Relaxed structures from a DFT study of Cl at the coincidence interface of Ir(111) with N-terminated WC-type TaN(0001)

They can include metastable forms and reference structures, such as a clean host or a free molecule. Learned potentials proposed many of the starting structures, and made any amorphous part.

A slab (Ir93N52Ta39), relaxed in r2SCAN with the first 42 atoms held:
184
Lattice="10.8748 0 0 -5.4374 9.4178 0 0 0 33.91" pbc="T T F"
Ta 2.518 2.429 13.333
Ta 5.437 3.144 13.303
Ta 8.373 3.817 13.319
Ta 0.431 4.548 13.342
Ta 3.359 5.335 13.327
Ta 6.307 6.026 13.291
Ta -1.634 6.714 13.327
Ta -3.7 8.926 13.334
Ta 4.614 0.254 13.359
Ta 7.546 0.942 13.377
Ta -0.363 1.655 13.379
Ta 1.271 7.481 13.382
Ta 4.24 8.224 13.37
N 5.052 4.891 14.431
N -2.933 5.482 14.431
N 1.413 1.151 14.546
N 4.171 2.059 14.496
N 7.041 2.669 14.458
N -0.926 3.288 14.507
N 2.119 4.188 14.505
N -0.013 6.172 14.508
N 3.01 7.044 14.493
N 6.004 7.678 14.458
N -2.02 8.349 14.47
N 9.274 0.473 14.604
N 0.789 9.212 14.569
Ir 5.238 0.463 16.293
Ir -0.283 5.341 16.341
Ir 3.671 7.456 16.347
Ir 2.227 0.54 16.417
Ir 7.886 0.484 16.431
Ir 10.448 0.524 16.398
Ir 3.841 2.701 16.404
Ir 6.597 2.845 16.402
Ir -1.568 2.986 16.433
Ir 2.414 5.045 16.368
Ir 5.122 5.132 16.416
Ir -3.023 5.276 16.419
Ir 6.372 7.576 16.43
Ir -1.763 7.695 16.357
Ir 1.035 7.58 16.478
Ir 1.052 2.857 16.555
Ta 1.285 7.472 5.772
N 0.015 6.22 6.356
N 3.002 6.998 6.357
N 0.84 9.189 6.373
N 9.164 0.394 6.535
N 4.216 1.883 6.544
N 7.107 2.555 6.543
N 2.091 4.184 6.517
N 4.99 4.877 6.529
N -2.815 5.551 6.532
N 5.859 7.708 6.54
N -1.97 8.413 6.52
N 1.287 1.189 6.57
N -0.791 3.385 6.551
Ta -0.436 1.643 7.527
Ta 2.528 2.462 7.509
Ta 5.441 3.205 7.524
Ta 8.33 3.784 7.53
Ta 3.371 5.337 7.542
Ta 6.385 5.991 7.517
Ta -1.607 6.728 7.54
Ta -3.692 8.897 7.507
Ta 4.644 0.267 7.561
Ta 7.527 0.929 7.567
Ta 0.401 4.564 7.556
Ta 4.244 8.162 7.562
N 9.249 0.48 9.111
N 1.273 1.199 9.122
N 4.186 1.935 9.106
N 7.153 2.66 9.12
N -0.815 3.333 9.115
N 2.106 4.069 9.092
N 5.056 4.792 9.106
N -2.93 5.537 9.108
N -0.08 6.161 9.084
N 3.097 6.957 9.087
N 5.904 7.735 9.105
N -2.078 8.461 9.092
N 0.829 9.306 9.101
Ta 1.281 7.475 10.339
Ta 4.63 0.244 10.472
Ta 7.55 0.956 10.484
Ta -0.387 1.671 10.494
Ta 2.525 2.403 10.474
Ta 5.457 3.13 10.465
Ta 8.39 3.839 10.472
Ta 0.428 4.57 10.467
Ta 3.375 5.307 10.457
Ta 6.304 6.028 10.458
Ta -1.648 6.741 10.456
Ta 4.218 8.192 10.476
Ta -3.735 8.933 10.472
N 5.031 4.831 11.843
N -2.895 5.536 11.845
N 9.236 0.462 11.919
N 1.288 1.196 11.882
N 4.201 1.926 11.874
N 7.13 2.62 11.869
N -0.812 3.35 11.881
N 2.1 4.105 11.87
N 0.035 6.274 11.859
N 2.928 7.004 11.857
N 5.889 7.724 11.864
N -2.049 8.448 11.871
N 0.863 9.158 11.891
Ir 2.423 2.053 18.638
Ir 5.157 2.052 18.585
Ir 7.867 2.093 18.605
Ir 1.047 4.442 18.624
Ir 3.784 4.391 18.592
Ir 6.496 4.429 18.581
Ir -1.67 4.474 18.61
Ir 2.4 6.744 18.591
Ir -3.051 6.804 18.591
Ir -0.338 6.806 18.605
Ir 5.099 6.753 18.591
Ir -4.439 9.128 18.623
Ir -1.694 9.149 18.572
Ir 1.054 9.142 18.603
Ir 3.757 9.119 18.612
Ir -0.322 2.085 18.655
Ir 1.048 1.29 20.846
Ir 3.77 1.276 20.811
Ir 6.479 1.279 20.815
Ir 9.194 1.284 20.831
Ir 2.412 3.635 20.813
Ir 5.13 3.634 20.814
Ir 7.841 3.643 20.814
Ir -0.312 3.659 20.835
Ir -1.68 6.006 20.83
Ir 1.048 5.995 20.83
Ir 3.759 5.986 20.813
Ir 6.478 5.994 20.813
Ir -3.033 8.349 20.826
Ir 2.396 8.346 20.811
Ir 5.105 8.343 20.826
Ir -0.315 8.352 20.834
Ir 5.13 0.495 23.044
Ir 7.841 0.494 23.044
Ir 3.768 2.859 23.042
Ir 6.482 2.858 23.043
Ir 2.393 5.215 23.045
Ir 5.121 5.202 23.041
Ir 7.841 5.215 23.044
Ir 3.761 7.558 23.035
Ir 6.484 7.558 23.05
Ir 2.414 0.511 23.057
Ir 10.559 0.495 23.068
Ir 1.054 2.859 23.062
Ir 9.196 2.855 23.054
Ir -0.314 5.207 23.06
Ir -1.681 7.577 23.063
Ir 1.039 7.566 23.068
Ir -0.3 2.072 25.234
Ir 7.817 2.061 25.238
Ir -1.661 4.434 25.235
Ir -3.017 6.79 25.241
Ir 5.104 6.761 25.236
Ir -4.381 9.145 25.234
Ir 3.758 9.127 25.225
Ir 2.423 2.08 25.254
Ir 5.123 2.074 25.272
Ir 3.766 4.424 25.27
Ir 6.45 4.406 25.276
Ir 1.039 4.47 25.287
Ir -0.315 6.783 25.293
Ir 2.349 6.776 25.285
Ir -1.637 9.113 25.291
Ir 1.012 9.091 25.295
Ir 1.075 1.305 27.417
Ir 3.799 1.291 27.379
Ir 6.442 1.277 27.384
Ir 9.207 1.298 27.416
Ir -0.347 3.606 27.392
Ir 7.855 3.604 27.386
Ir 2.426 3.673 27.376
Ir -1.806 5.92 27.382
Ir 3.736 5.959 27.381
Ir 6.457 6.025 27.386
Ir -3.083 8.337 27.395
Ir 5.133 8.347 27.414
Ir 2.518 8.414 27.384

A slab (ClIr93N52Ta39), relaxed in r2SCAN with the first 42 atoms held:
185
Lattice="10.8748 0 0 -5.4374 9.4178 0 0 0 33.91" pbc="T T F"
Ta 2.518 2.429 13.333
Ta 5.437 3.144 13.303
Ta 8.373 3.817 13.319
Ta 0.431 4.548 13.342
Ta 3.359 5.335 13.327
Ta 6.307 6.026 13.291
Ta -1.634 6.714 13.327
Ta -3.7 8.926 13.334
Ta 4.614 0.254 13.359
Ta 7.546 0.942 13.377
Ta -0.363 1.655 13.379
Ta 1.271 7.481 13.382
Ta 4.24 8.224 13.37
N 5.052 4.891 14.431
N -2.933 5.482 14.431
N 1.413 1.151 14.546
N 4.171 2.059 14.496
N 7.041 2.669 14.458
N -0.926 3.288 14.507
N 2.119 4.188 14.505
N -0.013 6.172 14.508
N 3.01 7.044 14.493
N 6.004 7.678 14.458
N -2.02 8.349 14.47
N 9.274 0.473 14.604
N 0.789 9.212 14.569
Ir 5.238 0.463 16.293
Ir -0.283 5.341 16.341
Ir 3.671 7.456 16.347
Ir 2.227 0.54 16.417
Ir 7.886 0.484 16.431
Ir 10.448 0.524 16.398
Ir 3.841 2.701 16.404
Ir 6.597 2.845 16.402
Ir -1.568 2.986 16.433
Ir 2.414 5.045 16.368
Ir 5.122 5.132 16.416
Ir -3.023 5.276 16.419
Ir 6.372 7.576 16.43
Ir -1.763 7.695 16.357
Ir 1.035 7.58 16.478
Ir 1.052 2.857 16.555
N 9.226 0.483 6.527
N 1.278 1.205 6.517
N 4.205 1.928 6.51
N 7.135 2.653 6.512
N -0.811 3.379 6.517
N 2.118 4.103 6.511
N 5.044 4.825 6.499
N -2.903 5.55 6.502
N 0.025 6.276 6.518
N 2.953 7.001 6.521
N 5.879 7.723 6.51
N -2.07 8.447 6.513
N 0.858 9.174 6.527
Ta 4.619 0.231 7.511
Ta 7.551 0.958 7.52
Ta -0.394 1.684 7.52
Ta 2.531 2.405 7.506
Ta 5.458 3.126 7.494
Ta 8.393 3.853 7.498
Ta 0.45 4.579 7.508
Ta 3.373 5.303 7.5
Ta 6.297 6.027 7.487
Ta -1.647 6.752 7.499
Ta 1.284 7.479 7.519
Ta 4.206 8.209 7.516
Ta -3.747 8.929 7.505
N 9.227 0.471 9.108
N 1.276 1.196 9.098
N 4.204 1.915 9.089
N 7.136 2.632 9.09
N -0.809 3.36 9.096
N 2.111 4.094 9.09
N 5.038 4.82 9.076
N -2.897 5.538 9.078
N 0.032 6.268 9.096
N 2.948 7.003 9.1
N 5.878 7.726 9.088
N -2.06 8.442 9.091
N 0.866 9.162 9.107
Ta 5.459 3.126 10.446
Ta 6.299 6.028 10.439
Ta 4.627 0.231 10.468
Ta 7.555 0.95 10.481
Ta -0.391 1.675 10.481
Ta 2.531 2.406 10.462
Ta 8.392 3.844 10.452
Ta 0.442 4.574 10.464
Ta 3.365 5.307 10.454
Ta -1.644 6.749 10.454
Ta 1.28 7.477 10.481
Ta 4.209 8.203 10.474
Ta -3.736 8.926 10.46
N 5.034 4.828 11.832
N -2.899 5.535 11.834
N 9.237 0.465 11.908
N 1.288 1.196 11.873
N 4.203 1.928 11.863
N 7.131 2.625 11.857
N -0.815 3.352 11.87
N 2.103 4.104 11.861
N 0.027 6.265 11.88
N 2.942 7.003 11.88
N 5.889 7.722 11.854
N -2.052 8.447 11.861
N 0.861 9.168 11.909
Ir 2.42 2.052 18.637
Ir 5.157 2.055 18.587
Ir 7.869 2.092 18.606
Ir 1.045 4.443 18.622
Ir 3.786 4.39 18.593
Ir 6.493 4.428 18.583
Ir -1.669 4.475 18.609
Ir 2.399 6.744 18.59
Ir -3.051 6.805 18.59
Ir -0.338 6.806 18.604
Ir 5.099 6.756 18.592
Ir -4.439 9.127 18.623
Ir -1.694 9.149 18.57
Ir 1.054 9.142 18.603
Ir 3.757 9.119 18.611
Ir -0.322 2.086 18.654
Ir 1.046 1.29 20.847
Ir 3.765 1.275 20.809
Ir 6.482 1.278 20.814
Ir 9.195 1.285 20.832
Ir 2.408 3.634 20.811
Ir 5.129 3.634 20.803
Ir 7.843 3.642 20.814
Ir -0.312 3.658 20.838
Ir -1.681 6.007 20.829
Ir 1.047 5.995 20.828
Ir 3.758 5.99 20.812
Ir 6.478 5.998 20.812
Ir 2.398 8.348 20.813
Ir 5.105 8.345 20.828
Ir -3.035 8.35 20.83
Ir -0.316 8.354 20.832
Ir 5.129 0.499 23.041
Ir 7.839 0.497 23.047
Ir 3.773 2.863 23.033
Ir 6.477 2.862 23.037
Ir 2.395 5.214 23.042
Ir 5.121 5.198 23.033
Ir 7.838 5.215 23.047
Ir 3.762 7.555 23.037
Ir 2.413 0.514 23.061
Ir 10.557 0.495 23.069
Ir 1.055 2.858 23.066
Ir 9.193 2.855 23.057
Ir -0.315 5.207 23.058
Ir -1.682 7.578 23.061
Ir 1.038 7.566 23.064
Ir 6.481 7.557 23.054
Ir -0.302 2.067 25.24
Ir -1.659 4.43 25.229
Ir -3.02 6.795 25.235
Ir -4.388 9.148 25.24
Ir 3.761 9.129 25.226
Ir 2.404 2.071 25.284
Ir 5.122 2.079 25.255
Ir 7.836 2.051 25.271
Ir 3.769 4.423 25.253
Ir 6.449 4.407 25.262
Ir 1.041 4.47 25.281
Ir -0.314 6.784 25.288
Ir 2.349 6.774 25.277
Ir 5.103 6.784 25.268
Ir -1.637 9.116 25.286
Ir 1.01 9.094 25.286
Ir 3.825 1.288 27.375
Ir 6.416 1.271 27.378
Ir 9.14 1.322 27.444
Ir 7.847 3.63 27.382
Ir -0.342 3.662 27.384
Ir 2.433 3.696 27.373
Ir -1.793 5.928 27.375
Ir 3.717 5.942 27.376
Ir 6.473 6.007 27.382
Ir -3.033 8.316 27.386
Ir 5.12 8.28 27.442
Ir 2.463 8.383 27.37
Ir 1.134 1.338 27.455
Cl -0.291 0.516 29.319

A slab (ClIr93N52Ta39), relaxed in r2SCAN with the first 42 atoms held:
185
Lattice="10.8748 0 0 -5.4374 9.4178 0 0 0 33.91" pbc="T T F"
Ta 2.518 2.429 13.333
Ta 5.437 3.144 13.303
Ta 8.373 3.817 13.319
Ta 0.431 4.548 13.342
Ta 3.359 5.335 13.327
Ta 6.307 6.026 13.291
Ta -1.634 6.714 13.327
Ta -3.7 8.926 13.334
Ta 4.614 0.254 13.359
Ta 7.546 0.942 13.377
Ta -0.363 1.655 13.379
Ta 1.271 7.481 13.382
Ta 4.24 8.224 13.37
N 5.052 4.891 14.431
N -2.933 5.482 14.431
N 1.413 1.151 14.546
N 4.171 2.059 14.496
N 7.041 2.669 14.458
N -0.926 3.288 14.507
N 2.119 4.188 14.505
N -0.013 6.172 14.508
N 3.01 7.044 14.493
N 6.004 7.678 14.458
N -2.02 8.349 14.47
N 9.274 0.473 14.604
N 0.789 9.212 14.569
Ir 5.238 0.463 16.293
Ir -0.283 5.341 16.341
Ir 3.671 7.456 16.347
Ir 2.227 0.54 16.417
Ir 7.886 0.484 16.431
Ir 10.448 0.524 16.398
Ir 3.841 2.701 16.404
Ir 6.597 2.845 16.402
Ir -1.568 2.986 16.433
Ir 2.414 5.045 16.368
Ir 5.122 5.132 16.416
Ir -3.023 5.276 16.419
Ir 6.372 7.576 16.43
Ir -1.763 7.695 16.357
Ir 1.035 7.58 16.478
Ir 1.052 2.857 16.555
Cl 6.296 6.042 3.39
Ta 6.293 6.021 5.667
N 5.017 4.787 6.371
N -2.88 5.53 6.381
N 5.862 7.731 6.397
N 4.233 1.901 6.544
N 7.086 2.7 6.517
N 3.028 6.993 6.524
N -2.107 8.365 6.516
N 9.191 0.445 6.565
N 1.3 1.122 6.561
N -0.887 3.377 6.562
N 2.162 4.134 6.552
N 0.012 6.293 6.553
N 0.856 9.155 6.569
Ta 4.566 0.19 7.485
Ta 7.544 1.013 7.499
Ta 2.481 2.394 7.546
Ta 5.397 3.157 7.524
Ta 8.379 3.898 7.545
Ta 0.475 4.532 7.547
Ta 3.416 5.28 7.541
Ta -1.653 6.677 7.531
Ta 1.333 7.438 7.499
Ta -0.373 1.716 7.559
Ta 4.263 8.234 7.556
Ta -3.791 8.882 7.552
N 9.23 0.49 9.126
N 1.271 1.227 9.134
N 4.185 1.908 9.103
N 7.144 2.625 9.084
N -0.779 3.348 9.132
N 2.086 4.077 9.125
N 4.932 4.715 9.087
N -2.755 5.498 9.092
N 0.05 6.258 9.112
N 2.94 7.001 9.093
N 5.842 7.862 9.108
N -2.058 8.451 9.083
N 0.867 9.164 9.119
Ta 6.299 6.027 10.312
Ta 5.447 3.122 10.448
Ta 4.63 0.229 10.47
Ta 7.552 0.949 10.484
Ta -0.393 1.681 10.505
Ta 2.527 2.4 10.486
Ta 8.404 3.846 10.46
Ta 0.448 4.574 10.488
Ta 3.362 5.295 10.46
Ta -1.634 6.741 10.457
Ta 1.281 7.48 10.484
Ta 4.212 8.215 10.479
Ta -3.743 8.935 10.468
N 5.045 4.834 11.814
N -2.911 5.541 11.818
N 5.89 7.71 11.839
N 9.232 0.463 11.918
N 1.285 1.193 11.888
N 4.207 1.924 11.872
N 7.13 2.622 11.867
N -0.816 3.356 11.885
N 2.107 4.104 11.875
N 0.029 6.271 11.889
N 2.94 7.005 11.89
N -2.048 8.448 11.87
N 0.861 9.167 11.911
Ir 2.422 2.053 18.638
Ir 5.156 2.052 18.586
Ir 7.866 2.094 18.606
Ir 1.046 4.442 18.623
Ir 3.784 4.392 18.592
Ir 6.495 4.429 18.581
Ir -1.671 4.475 18.61
Ir 2.399 6.744 18.591
Ir -3.052 6.805 18.591
Ir -0.338 6.806 18.605
Ir 5.098 6.754 18.592
Ir -4.44 9.128 18.623
Ir -1.695 9.15 18.572
Ir 1.053 9.143 18.602
Ir 3.757 9.12 18.612
Ir -0.323 2.086 18.654
Ir 1.047 1.291 20.845
Ir 3.768 1.277 20.811
Ir 6.478 1.28 20.815
Ir 9.192 1.285 20.831
Ir 2.411 3.635 20.812
Ir 5.128 3.635 20.814
Ir 7.839 3.644 20.815
Ir -0.314 3.66 20.834
Ir -1.681 6.007 20.829
Ir 1.046 5.995 20.83
Ir 3.757 5.987 20.813
Ir 6.476 5.995 20.813
Ir 2.395 8.347 20.81
Ir 5.104 8.344 20.826
Ir -3.034 8.35 20.826
Ir -0.316 8.353 20.833
Ir 5.129 0.496 23.044
Ir 7.84 0.495 23.044
Ir 3.766 2.86 23.042
Ir 6.48 2.859 23.043
Ir 2.391 5.216 23.045
Ir 5.12 5.203 23.04
Ir 7.839 5.216 23.044
Ir 3.76 7.559 23.035
Ir 6.482 7.559 23.05
Ir 2.412 0.512 23.056
Ir 10.557 0.496 23.068
Ir 1.052 2.86 23.061
Ir 9.195 2.856 23.054
Ir -0.316 5.207 23.06
Ir -1.683 7.578 23.063
Ir 1.038 7.566 23.068
Ir -0.302 2.073 25.233
Ir 7.815 2.062 25.238
Ir -1.663 4.435 25.234
Ir -3.019 6.791 25.241
Ir 5.102 6.762 25.235
Ir -4.383 9.146 25.233
Ir 3.756 9.128 25.225
Ir 2.421 2.082 25.253
Ir 5.121 2.075 25.272
Ir 3.764 4.425 25.27
Ir 6.448 4.407 25.275
Ir 1.037 4.471 25.286
Ir -0.317 6.784 25.293
Ir 2.347 6.777 25.285
Ir -1.639 9.114 25.291
Ir 1.01 9.092 25.295
Ir 1.073 1.306 27.417
Ir 3.797 1.292 27.378
Ir 6.44 1.278 27.383
Ir 9.205 1.299 27.415
Ir -0.35 3.607 27.392
Ir 7.853 3.606 27.386
Ir 2.424 3.674 27.375
Ir -1.808 5.921 27.381
Ir 3.734 5.961 27.381
Ir 6.455 6.027 27.386
Ir -3.085 8.339 27.395
Ir 5.131 8.348 27.413
Ir 2.516 8.415 27.384
